DFT results

gas-phase reaction Si3H8 → SiH(SiH3)2 + H
functional: CCSD(T)//PBE0-D3(BJ)
BDE at 298 K: 361.0 kJ/mol

clean a-InGaZnO₄ slab, O atom (bonded to H and C, and to Zn of the surface; donating an H bond to O) of intact adsorbed EtOH, surface concentration Γ = 0.86 nm⁻²
functional: HSE06 ΔSCF on r2SCAN+rVV10 geometries
remark: not checked against measurements; one small patch, and a learned potential made the glass
core-level O 1s binding-energy shift (relative to O bonded to H and C in gaseous EtOH): 0.19 eV

the gas-phase dissociative ionization e⁻ + GaO(OH) → GaO⁺ + OH + 2 e⁻
functional: r2SCAN-D4//ωB97X-D3(BJ)
remark: not checked against measurements
Eth (thermochemical, 0 K): 13.61 eV

Al(CH₃)₃* + RuCl₂(CO)₃* → Al(CH₃)₃Cl* + RuCl(CO)₃* step on the (100) surface of RuAl with Al termination
functional: r2SCAN+rVV10//rev-vdW-DF2
remark: this method puts whole depositions too far uphill; an adsorbate has partly split
reaction energy relative to isolated adsorbed species, without coadsorbate interactions: -0.68 eV